amorphous InGaZnO4 quenched at 3 K/ps, Zn atom (bonded to 5 O; 3.99 Å from the defect) at an O vacancy (charge 0; the missing O was bonded to 1 In, 1 Ga and 1 Zn; nearest metals Ga at 1.5 Å, Zn at 1.8 Å, In at 1.8 Å, In at 3.4 Å and Zn at 3.4 Å) | LAK on r2SCAN geometries (remark: such values missed their lab check; a learned potential made the glass) | quadrupole coupling C_Q of ⁶⁷Zn 19.0 MHz
Au, vacancy-assisted diffusion of substitutional Co on Au sites, path: the lowest for long-range travel | PBEsol | migration barrier 0.89 eV
NiCl2(10-14), reaction Ni(CF3COO)2* → Ni vacancy + Ni(CF3COO)2(g) at a top Ni atom (originally bonded to 5 Cl), periodic surface cell, 1.44 nm² in area | RPBE//r2SCAN+rVV10 (remark: not checked against measurements; another spin state is close in energy) | desorption energy of the etch product 0.67 eV
zinc blende Al0.75Sc0.25N doped with 8.33% Gd on the cation sites, relaxed lattice parameters and positions (zero stress), one Al32Sc12Gd4N48 SQS, no configurational averaging | r2SCAN+rVV10 | effective coordination number of Al 4.0 | mean bond length of Al 1.916 Å | effective coordination number of Sc 4.0 | mean bond length of Sc 2.074 Å | effective coordination number of Gd 4.0 | mean bond length of Gd 2.232 Å
initially bare Ru(0001), after adsorbing 1.3 Br per nm², 0.76 nm² cell | rev-vdW-DF2//r2SCAN+rVV10 (remark: r2SCAN+rVV10 missed its lab check on level shifts) | work function 5.03 eV | change in work function from the unmodified surface -0.20 eV
bare TiN(100) surface, (1-ethyl-1,4-cyclohexadiene)(ethylbenzene)ruthenium adsorbed, 1.16 nm² of surface per supercell | optB88-vdW//r2SCAN+rVV10 (remark: not checked against measurements; a lower, reacted state exists; crowded by its periodic images) | molecular adsorption energy (negative if bound) -1.31 eV
polar orthorhombic HfO2 [Pca2_1, no. 29], Hf-site Ti, spin-polarized, total moment 2 μB at charge state +2 and 1 μB at charge state +1 | r2SCAN + one-dimensional multiphonon theory with HSE06 coupling (remark: the same atoms are lower as another defect; one charge would lose its carrier to a band; from an extrapolated curve; such values missed their lab check badly, and real capture can be far faster) | direct multiphonon capture cross-section at 300 K (hole capture at charge +1) 2.7e-22 cm²
(101) surface of α-cristobalite SiO2 with 4.9 Q³ silanols/nm², band of the O-H stretch of hydrogen-bonded OH bonded to Si (the higher in wavenumber of 2 such; one mode per cell) at the reacting site after the step O-H* + SiPh(OMe)3 → O-SiPh(OMe)2* + MeOH, computational cell 1.6 nm² in area | PBEsol (remark: not checked against measurements; the product may have lower forms) | infrared intensity (per cell, field normal to the surface) 260 km/mol
CoAl [Pm-3m, no. 221], freestanding 1.2-nm-thick (110)-oriented thin film, 6 atomic layers thick, top surface covered by an ordered fluorine overlayer at 8.9 atoms nm⁻², T = 300 K, current ∥ [001] | r2SCAN on rescaled PBEsol geometries (remark: not checked against measurements) | ballistic conductance per width 8.94 G₀/nm | ballistic conductance per cross-sectional area 0.579 ×10¹⁵ S/m² | ratio to the bulk's ballistic conductance per area 1.39 | ratio to the bulk's conductivity (at the same constant relaxation time) 1.01 | ratio to the clean film's ballistic conductance (along the same crystal direction) 0.845
single Mo vacancy at the bcc-Mo(111) surface, unreconstructed surface | PBEsol (remark: not checked against measurements; this ideal face wouldn't be stable in equilibrium) | formation energy (against the bulk) 0.65 eV
OSG network (SiCOH) of composition Si32C16O48H32 whose bridging units are 25% CH2, reaction Si-C + H2 → Si-H + H-C of one molecule with one Si-C bond, a single typical 1.86 Å bond between the attacked Si (bound to 2 O, 2 C) and the leaving C (bound to 2 H, 2 Si, angles to the bond 107°, 110°, 115°) | transition-state theory on r2SCAN+rVV10 (remark: not checked against measurements; the glass is a bond-switching model; other bonds change too; no tunnelling or back reaction) | log10 of the prefactor in s⁻¹ (including the zero-point term, 25 °C) 10.9 | log10 of the rate constant in s⁻¹ (once the molecule is beside the bond, 400 °C) -11.3 | log10 of the rate per bond in s⁻¹ (in equilibrium with the gas at 1 bar, 400 °C) -16.0 | log10 of the prefactor in s⁻¹ (including the zero-point term, 400 °C) 10.9 | log10 of the rate constant in s⁻¹ (once the molecule is beside the bond, 900 °C) -2.0 | log10 of the rate per bond in s⁻¹ (in equilibrium with the gas at 1 bar, 900 °C) -6.5
pseudomorphic Fe on V(110), 2 monolayers | r2SCAN+rVV10 (remark: the program warned about an electronic state; the slab's magnetism may be an artefact) | work function 4.64 eV | shortest distance from the first layer to substrate V 2.50 Å | Bader charge per atom of the first layer -0.26 e | magnitude of the top layer's Hirshfeld spin moment per atom 2.97 μB | top layer's d-band centre relative to the Fermi level -1.09 eV
monoclinic ZrO2 [P2_1/c, no. 14], Zr-site Ru, spin-polarized, total moment 3 μB at charge state +1 and 2 μB at charge state 0 | HISS (remark: the host also self-traps holes; such barriers missed their lab check, and real ones can be far lower) | classical capture barrier from the configuration-coordinate curves (hole capture at charge 0) 0.51 eV | Marcus capture barrier (hole capture at charge 0) 0.40 eV
a-Si3N4 with 4.3 NH2/nm² and 4.3 NH/nm², Mo(CO)6 adsorbed on a full inhibitor layer of acetic acid (bound by AcOH + NH2* → C2H3O2* + NH3; 4.3 per nm²), 1.16 nm² of surface per supercell | optB88-vdW//r2SCAN+rVV10 (remark: not checked against measurements; one patch of a glass that a learned potential made; the slab has a lower form) | molecular adsorption energy (negative if bound) -0.78 eV
the aqueous cleavage of the Si-Si bond of Si(OH)3-SiH2CH3 (a cluster model of carbon-doped silicon) by OH⁻, 3 further explicit waters, etchant at 1 mol/L, associative path | ωB97M-V/SMD//B3LYP-D4 (remark: this method missed its lab check; the change with temperature is unreliable; B3LYP-D4 and ωB97M-V disagree, so the saddle may be misplaced) | Gibbs energy barrier at 80 °C (largest rise from the reactants or any minimum reached first) 49.7 kJ/mol | log10 of the Eyring rate per bond in s⁻¹ (80 °C, 1 mol/L of etchant) 5.5
amorphous In-Ga-O with In:Ga = 2:1, O atom (bonded to 2 In and 1 Ga at 1.81 to 2.27 Å), defect-free, melt-quenched sample 2 | r2SCAN (remark: such values missed their lab check; a learned potential made the glass) | quadrupole coupling C_Q of ¹⁷O 2.43 MHz | field-gradient asymmetry η 0.79
bond-breaking step CH4* → CH3* + hydrogen adatom on iridium (111) with a preadsorbed CH density of 7.8 nm⁻², slab area 1.03 × 10⁻¹⁴ cm² per cell | RPBE//rev-vdW-DF2 | activation barrier from the adsorbed reactant 1.62 eV | reverse activation barrier from the separately adsorbed products 0.73 eV | energy of the transition state relative to the gas-phase reactant 1.68 eV | energy of the transition state less that on the clean surface, both relative to the gas 0.68 eV
OsAl [Pm-3m, no. 221], C bound to the Os vacancy, C coordination: 2 Al + 3 Os | r2SCAN | vibrational energy ħω of C in the fixed host (lowest of three modes) 59 meV | vibrational energy ħω of C in the fixed host (middle of three modes) 94 meV | vibrational energy ħω of C in the fixed host (highest of three modes) 107 meV
the gas-phase dissociation SiH3(Me-amd)⁻ → SiH2(Me-amd) + H⁻, Me-amd: N,N'-dimethylacetamidinato | ωB97M-V//ωB97X-D3(BJ) (remark: not checked against measurements; the ion is at best metastable; a dipole-bound anion wouldn't show in this basis) | dissociation energy at 0 K 2.40 eV
Sc + Sc system (two neutral atoms in free space), lowest of the calculated electronic states | scalar-relativistic r2SCAN | highest occupied orbital energy (0.2 Å apart) -8.07 eV | highest occupied orbital energy (0.25 Å apart) -5.28 eV | highest occupied orbital energy (0.3 Å apart) -5.01 eV | highest occupied orbital energy (0.35 Å apart) -3.91 eV | highest occupied orbital energy (0.4 Å apart) -4.97 eV | highest occupied orbital energy (0.45 Å apart) -6.06 eV
the asymmetric 83° grain boundary (0 1 -3)/(-5 6 7) in D022 Al3Ti | r2SCAN | radius of the largest interstitial hole, to the nearest nucleus 2.26 Å
defect complex of an oxygen vacancy and an added nitrogen atom near the a-SiO2/a-InGaZnO4 heterointerface (model 2), 0.5 Å into the a-InGaZnO4 from interface 2 | HSE06 (remark: one site in one model; not checked against measurements) | binding energy (positive if bound) relative to a free N atom (charge +1 before and after) 4.57 eV | binding energy (positive if bound) relative to a free N atom (charge 0 before and after) 4.76 eV
ZnO, Si-vacancy pair (Si_{Zn}–Vac_{Zn}), most stable geometry for each charge state | HSE06 (remark: not checked against measurements) | lowest principal value of the elastic dipole (positive if it expands the crystal) (charge 0) -3.4 eV | middle principal value of the elastic dipole (positive if it expands the crystal) (charge 0) -2.7 eV | highest principal value of the elastic dipole (positive if it expands the crystal) (charge 0) 0.1 eV
sulfur diffusion in bulk face-centered cubic silver | RPBE (remark: the same calculation in r2SCAN missed its lab check) | activation energy including any defect formation 0.90 eV